| compound | system | theory | remark | result |
|---|---|---|---|---|
| the gas-phase ligand exchange MoO2Br2 + BCl3 → MoO2BrCl + BBrCl2 | - | ωB97M-V//ωB97X-D3(BJ) | not checked against measurements | transition-state enthalpy at 298 K (relative to the separated reactants, singlet path, step 2 of 2) 46.9 kJ/mol |
| amorphous Si3N4 with 4.3 NH2 and 4.3 NH per nm² | reaction CF3C2H4SH → C3H4F3S* + H* (by S-H scission, opening one of the surface's Si-N bonds), 1.16 nm² cell, gas at 10 Pa | transition-state theory on r²SCAN+rVV10 | this method missed its lab check on sticking probabilities; its edge-sharing tetrahedra may be unusually reactive; one patch of a glass that a learned potential made; the product can fall back, so it assumes a further step that takes 1 s; the slab has a lower form; with estimated vibrations | log10 of the net rate per site in s⁻¹, ignoring competing reactions (150 °C) -9.0; log10 of the net rate per site in s⁻¹, ignoring competing reactions (250 °C) -10.1; log10 of the net rate per site in s⁻¹, ignoring competing reactions (350 °C) -10.9; log10 of the net rate per site in s⁻¹, ignoring competing reactions (450 °C) -11.4 |
| polar o-HfO2 with 6.25% of the cations replaced by Si | (001) film at 0% biaxial strain, one quasi-random Hf30Si2O64 cell, single domain, axis 1 the long one and 3 along the polarization as counted from fluorite | LDA | not checked against measurements | piezoelectric constant d33,f of a clamped film (along its normal) -4.49 pm/V |
| Gd,Ce-codoped polar orthorhombic (Pca2_1) ZrO2 with Gd on 6.25% and Ce on 3.12% of the cation sites and compensating vacancies on 1.56% of the O sites | stress-free, one quasi-random Zr29Gd2CeO63 cell, uniform polarization reversal with oxygen crossing the cation planes, through Pbcm | LDA | the same calculation in r2SCAN+rVV10 missed its lab check; real films switch at far lower fields | intrinsic coercive field from the path's steepest slope (forward) 14.1 MV/cm; intrinsic coercive field from the path's steepest slope (backward) 17.2 MV/cm |
| bare Ru(0001) surface | C atom (in C9H9O3Ru; bonded to 3 C and Ru, and to Ru of the surface) of the adsorbed product of the step Ru(dmbd)(CO)3 → C9H9O3Ru* + H* (Ru(dmbd)(CO)3 dissociates at a C-H bond of one of the diene's methyls; dmbd = 2,3-dimethylbutadiene), coverage 0.99 per nm² | PBEsol ΔSCF on r²SCAN+rVV10 geometries | its lab check passed, but had no case like this; the product may have lower forms | core-level C 1s binding energy (from the Fermi level, calibrated to one measured line) 285.13 eV |
| tetragonal perovskite barium titanate | substitutional ruthenium impurity at the barium site, with the pure elements as reservoirs | r²SCAN with HSE06 band edges | the perfect host is probably unstable at 0 K; not checked against measurements | formation energy with Fermi level in mid gap 6.89 eV; most stable charge with Fermi level in mid gap 2 e |
| wurtzite Zn0.67Mg0.33O with Ge on 2.08% of the cation sites and compensating vacancies on 2.08% of the cation sites | stress-free, one quasi-random Zn30Mg16GeO48 cell, lowest unconstrained path found for polarization reversal in 48 formula units | r²SCAN+rVV10 | not checked against measurements | switching barrier 31.0 meV per formula unit |
| amorphous Si2N2O with 1.7 NH2, 3.4 OH and 3.4 NH per nm² | reaction O-H* + SiMe3(NMe2) → O-SiMe3* + HNMe2 (SiMe3(NMe2) = (dimethylamino)trimethylsilane), 1.18 nm² cell | ωB97M-V//r²SCAN+rVV10 | not checked against measurements; its edge-sharing tetrahedra may be unusually reactive; one patch of a glass that a learned potential made; the slab has a lower form | reaction energy (from the separated reactants to the adsorbed products) -1.35 eV; reaction energy (from the separated reactants to the separated products) -0.98 eV; desorption energy of the gaseous product 0.38 eV |
| aluminum arsenide | substitutional cobalt impurity at the aluminum site, charge -1, 3 unpaired electrons, no free-carrier scattering, 1e20 defects/cm³ | PBEsol (partly with r²SCAN force constants) + T-matrix and Boltzmann transport | the same calculation in r2SCAN missed its lab check on dopants that give free carriers; the defect's scattering is probably a little low; leaves out scattering by the defect's spin or reorientation | reduction of the lattice thermal conductivity at 300 K 28 %; added thermal resistivity at 300 K 5.4 m K/kW |
| gas-phase formation of the bare Sn⁺ ion via e⁻ + Sn(SiH3) → Sn⁺ + SiH3 + 2e⁻ | - | CCSD(T)//ωB97X-D3(BJ) | not checked against measurements | thermochemical threshold energy at 0 K 9.25 eV |
| P63mc 4H-SiC with 2.78% As occupancy of the Si sublattice (1.3×10²¹ cm⁻³) | periodic array of neutral dopants, site beside 4 C (quasi-cubic), at the undoped r2SCAN lattice, site symmetry 3m, no spin-orbit coupling | HSE06 on r²SCAN geometries | not checked against measurements; another form is close in energy, and other methods may prefer it | Fermi level above the conduction band edge (undoped host with as many electrons in jellium) 0.384 eV |
| gaseous Zr(CH2Ph)Cl3 | name: (benzyl)trichlorozirconium | ωB97X-D3(BJ) | - | largest Cl-Zr-Cl angle 112 degrees |